Computed values

| Crystal | Case | Method | Remark | Result |
|---|---|---|---|---|
| low-density amorphous InGaZnO4 (5.24 g/cm³) | Zn atom (neighbours O at 1.94, 1.98, 2.00 and 2.09 Å; nearest metal Zn at 3.26 Å; 4.59 Å from the defect) at an O vacancy holding one H (charge 0; as H on metal; the missing O was bonded to 2 Ga and 1 Zn; nearest metals Ga at 2.1 Å, Ga at 2.5 Å, Zn at 2.7 Å, Ga at 3.4 Å and In at 3.4 Å) | r²SCAN | a learned potential made the glass; this form is never the stable one in HSE06 | local s spin magnetization inside the PAW sphere 0.004 electrons; p-orbital spin population in the atom's PAW sphere 0.003 electrons; d-orbital spin population in the atom's PAW sphere 0.002 electrons |
| amorphous In-Ga-Zn oxide (In:Ga:Zn = 2:3:1) | H atom (neighbours Ga at 1.54 Å (which has 3 O); nearest O at 2.24 and 2.62 Å) at an O vacancy with one H 3.0 Å away (charge 0; as H on metal; the missing O was bonded to 2 Ga and 1 Zn; the metals nearest to the vacant site are Zn at 2.1 Å, In at 2.1 Å, In at 2.5 Å, Ga at 3.2 Å and Ga at 3.6 Å) | r²SCAN | a learned potential made the glass; this form is never the stable one in HSE06 | local s spin magnetization inside the PAW sphere 0.002 electrons |
| amorphous multicomponent oxide with In, Ga and Zn cations in a mole ratio of 1:1:2 | O atom (neighbours Ga at 1.89 Å (which has 4 O), Zn at 1.93 Å (3 O), Zn at 2.02 Å (4 O), In at 2.59 Å (6 O); 3.14 Å from the defect) at an O vacancy holding one H (charge 0; as H on metal; the missing O was bonded to 3 In and 1 Zn; nearest metals Zn at 1.9 Å, In at 2.0 Å, In at 2.3 Å, In at 2.6 Å and Zn at 3.7 Å) | LAK on r2SCAN geometries | a learned potential made the glass; it may ionize in a larger cell; this form is never the stable one in HSE06 | local s spin magnetization inside the PAW sphere 0.011 electrons; p-orbital spin population in the atom's PAW sphere 0.046 electrons |
| amorphous gallium-zinc oxide (1:2 Ga:Zn) | H atom (neighbours Zn at 1.64 Å (which has 2 O), Zn at 1.82 Å (3 O); nearest O at 2.62 and 2.69 Å) at an O vacancy holding one H (charge 0; as H on metal; the missing O was bonded to 4 Zn; nearest metals Zn at 1.5 Å, Zn at 1.6 Å, Zn at 1.8 Å, Zn at 2.4 Å and Zn at 3.5 Å) | HSE06 on r2SCAN geometries | a learned potential made the glass; this form is never the stable one in HSE06 | local s spin magnetization inside the PAW sphere 0.072 electrons |
| amorphous gallium-zinc oxide (5:1 Ga:Zn) | Ga atom (neighbours O at 1.83, 1.83, 1.85 and 1.86 Å; nearest metal Ga at 3.01 Å; 4.53 Å from the defect) at an O vacancy holding one H (charge 0; as H on metal; the missing O was bonded to 3 Ga; nearest metals Ga at 1.6 Å, Ga at 1.7 Å, Ga at 2.3 Å, Ga at 3.3 Å and Ga at 3.4 Å) | HSE06 on r2SCAN geometries | a learned potential made the glass; this form is never the stable one in HSE06 | local s spin magnetization inside the PAW sphere 0.002 electrons; p-orbital spin population in the atom's PAW sphere 0.002 electrons; d-orbital spin population in the atom's PAW sphere 0.000 electrons |